Computed values

[G0W0@ωB97X-D3(BJ)//ωB97X-D3(BJ)] gaseous S2F2, name: disulfur difluoride: binding energy of occupied level 1 counted down from the HOMO, degenerate levels counted once = 10.9 eV, binding energy of occupied level 2 counted down from the HOMO, degenerate levels counted once = 11.2 eV, binding energy of occupied level 3 counted down from the HOMO, degenerate levels counted once = 12.9 eV, binding energy of occupied level 4 counted down from the HOMO, degenerate levels counted once = 15.4 eV, binding energy of occupied level 5 counted down from the HOMO, degenerate levels counted once = 16.2 eV, binding energy of occupied level 6 counted down from the HOMO, degenerate levels counted once = 16.9 eV